{"compound": "In-Ga-Zn oxide (amorphous, 1:3:6 metal atomic ratio)", "system": "O atom (bonded to 1 Ga and 3 Zn; 3.03 Å from the defect) at interstitial H (charge -1; as a hydroxyl; nearest metals Zn at 2.4 Å, Zn at 2.4 Å, In at 2.6 Å, Zn at 2.7 Å and Zn at 2.7 Å)", "method": "HSE06 on r²SCAN geometries", "remark": "such values missed their lab check; a learned potential made the glass; metals trap two of the electrons, and in HSE06 such forms are almost never as stable as charge +1", "¹⁷O QCC (C_Q) [MHz]": 2.71}
{"compound": "vacuum-separated Hf0.5Zr0.5O2 (101) slab containing 5 cation planes and constructed from the nonpolar orthorhombic structure (space group Pbcn)", "system": "4.9 x 5.7 x 5.2 Å reference cell for hkl, interleaved Hf and Zr planes, uncovered surfaces", "method": "r²SCAN+rVV10", "remark": "not checked against measurements; it may have no barrier to the lower form; only metastable", "layer-resolved ECoN, cation layer 1 from the higher-E_vac surface": 5.1, "layer-resolved ECoN, cation layer 2 from the higher-E_vac surface": 5.4, "layer-resolved ECoN, cation layer 3 from the higher-E_vac surface": 5.7, "layer-resolved ECoN, cation layer 4 from the higher-E_vac surface": 5.6, "layer-resolved ECoN, cation layer 5 from the higher-E_vac surface": 4.5}
{"compound": "NH2* on Ru(0001) at an acac precoverage of 1.9 nm⁻²", "system": "1.59 nm² cell, acac: acetylacetonate", "method": "RPBE//rev-vdW-DF2", "remark": "the same calculation in rev-vdW-DF2 missed its lab check on clean surfaces", "formation energy ΔEf with respect to gaseous NH3 and H2 [eV]": 0.15}
{"compound": "gas-phase dissociative ionization e⁻ + AlMe2(NSi2H6) → AlMe(NSi2H6) + CH3⁺ + 2 e⁻", "method": "ωB97M-V//ωB97X-D3(BJ)", "remark": "not checked against measurements", "thermodynamic energy threshold E_thr at 0 K [eV]": 13.41}